mBEEF gives Cu₃Rh₂Pt (space group P3m1, No. 156) (lattice fixed to that of Ru₃Rh₂Pt) a calculated E_g of 0.0 eV.
MACE-MPA-0 (machine-learned potential) gives dihafnium sulfide (Hf₂S) (space group P6₃/mmc, No. 194) (+1.2% equibiaxial strain in (101̄0)) an E(ε) − E(0) of 4.428 meV per atom and a mean in-plane stress (negative in compression) of 3.003 GPa.
PBEsol gives BiAsTe₃ (space group P2₁/m, No. 11) (remark: without LO-TO splitting) a highest optical phonon frequency at Γ of 190 cm^-1.
HSE06 predicts that Mg₃ZnO₄ (space group Pmm2, No. 25) has a calculated E_g of 3.6 eV.
SevenNet-0 (machine-learned potential) predicts that Sr2AlO4 (space group I4/mmm) (remark: without LO-TO splitting) has a highest optical phonon frequency at Γ of 574 cm^-1.
HSE06 gives In₂Al₃P₅ (space group I4̄m2, No. 119) (under an applied pressure of 2 GPa) a calculated E_g of 2.0 eV.
PBEsol gives HfNiCuIn (space group F4̄3m, No. 216) a c44 of 86.66 GPa, a direction-averaged Drude plasma frequency of 3.874 eV, an orientationally averaged ρλ figure of merit of 15.82 10⁻¹⁶ Ω m², a VRH Poisson's ratio of 0.329, a v_L (polycrystal) of 4.507 km/s and a polycrystalline transverse sound velocity of 2.276 km/s.
SevenNet-l3i5 (machine-learned potential) gives RhCu₂In (space group P4/mmm, No. 123) a c44 of 55.35 GPa, a VRH Poisson's ratio of 0.370, a v_L (polycrystal) of 4.318 km/s, a polycrystalline transverse sound velocity of 1.961 km/s and a Debye temperature derived from elastic moduli of 267.5 K.
RS-DDH predicts that KSrRhF₆ (space group P312, No. 149) ((112̄0)-plane biaxial strain: +1.5%, cell clamped out of plane) has a calculated direct gap E_g,dir of 7.394 eV.
r²SCAN predicts that Al₄NP₂As (space group R3m, No. 160) (remark: without LO-TO splitting) has a highest optical phonon frequency at Γ of 701 cm^-1.
PBEsol predicts that Ba₄ZnO₅ (space group I4, No. 79) has a formation energy from the elements of -2.2 eV atom⁻¹.
Stillinger-Weber (force field) gives ZnCd2Se3 (space group P3m1) (-1% uniaxial strain along [0001]) a cell volume per atom of 26 Å³ per atom.